DFT results

formula & case & method & calculated smallest direct gap [eV] \\
\hline
full-Heusler AuBa$_2$Sb & (110) slab, t$_{film}$ = 5.7 Å & GW (G₀W₀@PBEsol) & 1.676 \\